First-principles data

Within PET-OMAD-S (machine-learned potential), monoclinic GaIn2YN4 (Pm, #6) is found to have a bulk modulus B of 133 GPa.

Within MACE-MPA-0 (machine-learned potential), tetragonal In2SnTi5O2 (I4/mmm, #139) is found to have a bulk modulus B of 124 GPa.

tetragonal SrGeSSe (P4/mmm, #123) was studied in WC, where its bulk modulus B equals 57 GPa.

orthorhombic ZnMg3STe3 (Pmm2, #25) was studied in SevenNet-0 (machine-learned potential), where its bulk modulus B equals 40 GPa.

tetragonal Ag4Ni (I4/m, #87) was studied in EAM (force field), where its bulk modulus B equals 116 GPa.

Within hybrid DFT (HSE06), tetragonal Sr2Ba2P2O (I4/mmm, #139) is found to have a bulk modulus B of 50 GPa.

Within MACE-MPA-0 (machine-learned potential), trigonal In2Al4P3Bi3 (P3m1, #156) (remark: doubtful: it relaxed to a cell whose proportions differ from the given one's by over 8%) is found to have a bulk modulus B of 54 GPa.

Within hybrid DFT (HSE06), tetragonal MoGeSi (I4mm, #107) is found to have a bulk modulus B of 207 GPa.

Within PET-OMAD-S (machine-learned potential), tetragonal RuW4 (I4/m, #87) is found to have a bulk modulus B of 301 GPa.

orthorhombic AuPtIrZr (Pmmm, #47) was studied in DFT-PBEsol, where its bulk modulus B equals 239 GPa.

Within PET-MAD-S 1.6 (machine-learned potential), orthorhombic AlRu3Sc2 (Cmmm, #65) is found to have a bulk modulus B of 153 GPa.

Within SevenNet-0 (machine-learned potential), LaIrAl3 (I4mm) (remark: doubtful: it relaxed to a cell whose proportions differ from the given one's by over 8%) is found to have a bulk modulus B of 105 GPa.

orthorhombic Ag2SiSe2Te (Cmc21, #36) was studied in DFT-PBEsol, where its bulk modulus B equals 54 GPa.

Within hybrid DFT (HSE06), cubic Na2KAs (Fm-3m, #225) is found to have a bulk modulus B of 24 GPa.

monoclinic Al2Ge2O7 (C2/m, #12) was studied in SevenNet-l3i5 (machine-learned potential), where its bulk modulus B equals 160 GPa.

tetragonal AlIn6P7 (I-4m2, #119) was studied in DFT-PBEsol, where its bulk modulus B equals 70 GPa.

Within PET-OMAD-S (machine-learned potential), tetragonal ZnMgK2As2 (P-4m2, #115) is found to have a bulk modulus B of 29 GPa.

L12 FeCu3 (Pm-3m) was studied in DFT-PBEsol (remark: not the ground state), where its bulk modulus B equals 164 GPa.

rhombohedral Ti2NSb (R3m, #160) was studied in MACE-MPA-0 (machine-learned potential), where its bulk modulus B equals 159 GPa.

orthorhombic MoVP2 (Pmm2, #25) (superlattice with a 1 + 1 repeat) was studied in DFT-PBEsol, where its bulk modulus B equals 212 GPa.

Ni4In5Sn3 (P-43m) was studied in DFT (LDA), where its bulk modulus B equals 105 GPa.

monoclinic AlGa3Ca2 (Cm, #8) was studied in MACE-MPA-0 (machine-learned potential), where its bulk modulus B equals 46 GPa.

Within MACE-MPA-0 (machine-learned potential), monoclinic In3AlSr2 (Cm, #8) is found to have a bulk modulus B of 35 GPa.

tetragonal Lu2YMgO (P4/mmm, #123) was studied in MACE-MPA-0 (machine-learned potential), where its bulk modulus B equals 81 GPa.